Calculated properties

1. Sn₃Ge₃N₈ [R3]: DFT-r2SCAN calculated band gap E_g 1.03 eV